Simulation summary

Mg2STe (#156), (11-20) in-plane biaxial strain of +1% by PBE0@PBE → theoretical energy gap 2.92 eV
SiGe (#156) by GFN1-xTB (tight binding) → theoretical energy gap 0.22 eV [observed: Si0.5Ge0.5 (alloy, amorphous): optical gap 1.43 eV (film, hydrogenated a-Si,Ge:H, about 50 at.% Ge, magnetron sputtered, Tauc plot)]